DFT-PBE gives orthorhombic FeDySi2 in Immm, No. 71 a volume of 16.4 Å³/atom.